Computed values

the gas-phase ion-pair formation e⁻ + CFClBr → CClBr⁺ + F⁻ + e⁻ by B2GP-PLYP-D3(BJ)//ωB97X-D3(BJ) (remark: not checked against measurements) -> minimum energy thermochemically required for the reaction at 0 K 9.68 eV